Calculated properties

According to r²SCAN, Sc4MgIr2Ga (space group R-3m) has a mean atoms-in-molecules (AIM) charge on Sc of 1.51 e, a mean atoms-in-molecules (AIM) charge on Mg of 1.39 e, a mean atoms-in-molecules (AIM) charge on Ir of -3.21 e and a mean atoms-in-molecules (AIM) charge on Ga of -1.00 e. According to r²SCAN, Zn8RhY3 (space group No. 160) has a mean atoms-in-molecules (AIM) charge on Y of 1.53 e, a mean atoms-in-molecules (AIM) charge on Rh of -0.88 e and a mean atoms-in-molecules (AIM) charge on Zn of -0.46 e. According to r²SCAN, GaSbO4 (space group No. 14) has a mean atoms-in-molecules (AIM) charge on Ga of 2.06 e, a mean atoms-in-molecules (AIM) charge on Sb of 3.12 e and a mean atoms-in-molecules (AIM) charge on O of -1.29 e. At the r²SCAN level, Zr4Rh7Ga6 (space group Im-3m) shows a mean atoms-in-molecules (AIM) charge on Zr of 1.75 e, a mean atoms-in-molecules (AIM) charge on Rh of -0.99 e and a mean atoms-in-molecules (AIM) charge on Ga of -0.01 e. According to r²SCAN, AuAgZr6 (space group No. 139) has a mean atoms-in-molecules (AIM) charge on Zr of 0.44 e, a mean atoms-in-molecules (AIM) charge on Ag of -1.01 e and a mean atoms-in-molecules (AIM) charge on Au of -1.61 e. According to r²SCAN, Sr3Ga4Si2 (space group C2/m) has a mean atoms-in-molecules (AIM) charge on Sr of 1.36 e, a mean atoms-in-molecules (AIM) charge on Ga of -0.55 e and a mean atoms-in-molecules (AIM) charge on Si of -0.94 e. At the r²SCAN level, BaSeF6 (space group R-3m) shows a mean atoms-in-molecules (AIM) charge on Ba of 1.79 e, a mean atoms-in-molecules (AIM) charge on Se of 2.34 e and a mean atoms-in-molecules (AIM) charge on F of -0.69 e. At the r2SCAN+U level, CdCu3K4F12 (space group No. 229) shows a mean atoms-in-molecules (AIM) charge on K of 0.90 e, a mean atoms-in-molecules (AIM) charge on Cu of 1.46 e, a mean atoms-in-molecules (AIM) charge on Cd of 1.51 e and a mean atoms-in-molecules (AIM) charge on F of -0.79 e. At the r2SCAN+rVV10 level, Na2PSe2S (space group C2/m) shows a mean atoms-in-molecules (AIM) charge on Na of 0.86 e, a mean atoms-in-molecules (AIM) charge on P of 0.75 e, a mean atoms-in-molecules (AIM) charge on Se of -0.74 e and a mean atoms-in-molecules (AIM) charge on S of -0.98 e. According to r2SCAN+rVV10, AlRb3Cl6 (space group No. 14) has a mean atoms-in-molecules (AIM) charge on Rb of 0.87 e, a mean atoms-in-molecules (AIM) charge on Al of 2.48 e and a mean atoms-in-molecules (AIM) charge on Cl of -0.85 e. At the r2SCAN+rVV10 level, Zr2HfSe6 (space group No. 164) shows a mean atoms-in-molecules (AIM) charge on Hf of 2.09 e, a mean atoms-in-molecules (AIM) charge on Zr of 2.03 e and a mean atoms-in-molecules (AIM) charge on Se of -1.02 e. According to r2SCAN+rVV10, C26H28Cl2CuN4Se4 (space group No. 2) has a mean atoms-in-molecules (AIM) charge on N of -1.31 e, a mean atoms-in-molecules (AIM) charge on H of 0.07 e, a mean atoms-in-molecules (AIM) charge on Cu of 1.00 e, a mean atoms-in-molecules (AIM) charge on C of 0.11 e, a mean atoms-in-molecules (AIM) charge on Se of 0.19 e and a mean atoms-in-molecules (AIM) charge on Cl of -0.66 e. According to r²SCAN, Ta2Rh6B (space group Fm-3m) has a mean atoms-in-molecules (AIM) charge on Ta of 1.61 e, a mean atoms-in-molecules (AIM) charge on Rh of -0.58 e and a mean atoms-in-molecules (AIM) charge on B of 0.26 e. At the r2SCAN+rVV10 level, BaLaInSe4 (space group P21/m) shows a mean atoms-in-molecules (AIM) charge on Ba of 1.49 e, a mean atoms-in-molecules (AIM) charge on La of 1.87 e, a mean atoms-in-molecules (AIM) charge on In of 1.05 e and a mean atoms-in-molecules (AIM) charge on Se of -1.10 e. At the r²SCAN level, Cu5NiMg6 (space group No. 71) shows a mean atoms-in-molecules (AIM) charge on Mg of 1.55 e, a mean atoms-in-molecules (AIM) charge on Ni of -1.79 e and a mean atoms-in-molecules (AIM) charge on Cu of -1.51 e. According to r²SCAN, RhTa3 (space group No. 123) has a mean atoms-in-molecules (AIM) charge on Ta of 0.43 e and a mean atoms-in-molecules (AIM) charge on Rh of -1.30 e. At the r²SCAN level, YbPt (space group Pnma) shows a mean atoms-in-molecules (AIM) charge on Yb of 1.49 e and a mean atoms-in-molecules (AIM) charge on Pt of -1.49 e. At the r2SCAN+rVV10 level, TaTe2Br6 (space group P-1) shows a mean atoms-in-molecules (AIM) charge on Ta of 2.30 e, a mean atoms-in-molecules (AIM) charge on Te of 0.34 e and a mean atoms-in-molecules (AIM) charge on Br of -0.50 e. According to r²SCAN, Au2Ni3Nb (space group No. 65) has a mean atoms-in-molecules (AIM) charge on Nb of 1.39 e, a mean atoms-in-molecules (AIM) charge on Ni of -0.04 e and a mean atoms-in-molecules (AIM) charge on Au of -0.63 e. According to r²SCAN, Sr3Cu2Sn7 (space group Cmmm) has a mean atoms-in-molecules (AIM) charge on Sr of 1.35 e, a mean atoms-in-molecules (AIM) charge on Cu of -0.40 e and a mean atoms-in-molecules (AIM) charge on Sn of -0.47 e. According to r²SCAN, Rh2Y3 (space group No. 140) has a mean atoms-in-molecules (AIM) charge on Y of 1.49 e and a mean atoms-in-molecules (AIM) charge on Rh of -2.24 e. According to r²SCAN, orthorhombic Fe7C3 (space group No. 62) has a mean atoms-in-molecules (AIM) charge on Fe of 0.54 e and a mean atoms-in-molecules (AIM) charge on C of -1.27 e. According to r2SCAN+rVV10, LaHfSe3 (space group C2/m) has a mean atoms-in-molecules (AIM) charge on La of 1.70 e, a mean atoms-in-molecules (AIM) charge on Hf of 1.93 e and a mean atoms-in-molecules (AIM) charge on Se of -1.21 e. At the r²SCAN level, Zn2Ni2Ca3P4 (space group No. 164) shows a mean atoms-in-molecules (AIM) charge on Ca of 1.43 e, a mean atoms-in-molecules (AIM) charge on Ni of -0.25 e, a mean atoms-in-molecules (AIM) charge on Zn of 0.62 e and a mean atoms-in-molecules (AIM) charge on P of -1.26 e. At the r²SCAN level, CuRhZr2 (space group No. 38) shows a mean atoms-in-molecules (AIM) charge on Zr of 1.52 e, a mean atoms-in-molecules (AIM) charge on Rh of -1.79 e and a mean atoms-in-molecules (AIM) charge on Cu of -1.25 e. According to r2SCAN+rVV10, K3Cs2H5 (space group No. 12) has a mean atoms-in-molecules (AIM) charge on Cs of 0.75 e, a mean atoms-in-molecules (AIM) charge on K of 0.78 e and a mean atoms-in-molecules (AIM) charge on H of -0.77 e. At the r²SCAN level, Rh3SnBi2 (space group Cmcm) shows a mean atoms-in-molecules (AIM) charge on Rh of -0.54 e, a mean atoms-in-molecules (AIM) charge on Sn of 0.67 e and a mean atoms-in-molecules (AIM) charge on Bi of 0.48 e. At the r²SCAN level, IrCoScSi2 (space group No. 119) shows a mean atoms-in-molecules (AIM) charge on Sc of 1.66 e, a mean atoms-in-molecules (AIM) charge on Co of -0.35 e, a mean atoms-in-molecules (AIM) charge on Ir of -2.33 e and a mean atoms-in-molecules (AIM) charge on Si of 0.51 e. At the r²SCAN level, Rh2ScSi (space group No. 63) shows a mean atoms-in-molecules (AIM) charge on Sc of 1.61 e, a mean atoms-in-molecules (AIM) charge on Rh of -1.05 e and a mean atoms-in-molecules (AIM) charge on Si of 0.50 e. At the r²SCAN level, SnAlY (space group No. 63) shows a mean atoms-in-molecules (AIM) charge on Y of 1.54 e, a mean atoms-in-molecules (AIM) charge on Al of 0.19 e and a mean atoms-in-molecules (AIM) charge on Sn of -1.73 e. According to r²SCAN, Ga3Mg9Sr (space group No. 12) has a mean atoms-in-molecules (AIM) charge on Sr of 1.23 e, a mean atoms-in-molecules (AIM) charge on Mg of 0.99 e and a mean atoms-in-molecules (AIM) charge on Ga of -3.10 e. At the r²SCAN level, Mo2Gd2C3 (space group No. 12) shows a mean atoms-in-molecules (AIM) charge on Gd of 1.57 e, a mean atoms-in-molecules (AIM) charge on Mo of 0.91 e and a mean atoms-in-molecules (AIM) charge on C of -1.65 e.